Simulation summary

Compound, Symmetry, Case, Method, Result, expt.
HgZn3S3Se, P3m1, "Ga substitutional on Hg, 1 in 4", GGA-PBE, cell length a 3.944 angstrom; lattice parameter c 13.27 angstrom; average distance from the impurity site to the 4 nearest atoms 2.488 angstrom; volume change per atom -0.534 %, -
w-BN, -, under +2.4% of biaxial strain in the (0001) plane, GGA-PBE, cell length a 2.614 angstrom; lattice parameter c 4.214 angstrom, "unstrained BN (wurtzite (B4), P63mc): a = 2.55, c = 4.215 Å (X-ray powder diffraction)"
ZrTiO4, Pnc2, "Hf substitutional on Zr, 1 in 4", GGA-PBEsol, cell length a 5.011 angstrom; lattice parameter b 4.792 angstrom; lattice parameter c 5.606 angstrom; average distance from the impurity site to the 6 nearest atoms 2.073 angstrom; volume change per atom -0.135 %, -
TiZr5N6, P-6m2, -, r²SCAN, cell length a 3.149 angstrom; lattice parameter c 16.30 angstrom, -
SnGe7, R3m, "Ga substitutional on Ge (site 6 of 7), 1 in 28", r²SCAN, cell length a 4.088 angstrom; lattice parameter c 40.30 angstrom; average distance from the impurity site to the 4 nearest atoms 2.451 angstrom; volume change per atom -0.208 %, -
B20 RuSi, -, -, GGA-PBEsol, cell length a 4.688 angstrom, a = 4.703 Å (FeSi type)
MgAlB4, Immm, -, r²SCAN, cell length a 3.040 angstrom; lattice parameter b 5.248 angstrom; lattice parameter c 6.660 angstrom, -
Hf3TaSe7Te, P3m1, -, rVV10, cell length a 3.749 angstrom; lattice parameter c 25.25 angstrom, -
ceria (CeO2), Fm-3m, "N substitutional on O, 1 in 16", GGA-PBE, cell length a 5.473 angstrom; average distance from the impurity site to the 4 nearest atoms 2.378 angstrom; volume change per atom 0.501 %, -
Mg4SSe3, P-6m2, -, r²SCAN, cell length a 4.454 angstrom; lattice parameter c 11.05 angstrom; ρ_calc 3.202 g cm⁻³; average nearest-neighbor distance ⟨dNN⟩ 2.572 angstrom; minimum interatomic distance 2.572 angstrom, -
rock salt NbC, -, "Si substitutional on C, 12.5% Si", GGA-PBEsol, cell length a 4.541 angstrom; average distance from the impurity site to the 6 nearest atoms 2.427 angstrom; volume change per atom 6.440 %, -
In2BAlSb4, Pm, -, GGA-PBE, cell length a 7.598 angstrom; lattice parameter b 4.363 angstrom; lattice parameter c 7.683 angstrom; ρ_calc 5.221 g cm⁻³; average nearest-neighbor distance ⟨dNN⟩ 2.550 angstrom; average distance d_avg from B to the 4 nearest atoms 2.463 angstrom, -